Compound & Method & Density [g/cc] & Mean nearest-neighbour (NN) spacing [Å] & a [Å] & Pd–neighbour distance averaged over the 12 closest atoms [Å] & Pt–neighbour distance averaged over the 12 closest atoms [Å] \\
\hline
L12 PdPt$_{3}$ & GGA-PBE & 18.53 & 2.798 & 3.958 & 2.798 & 2.798 \\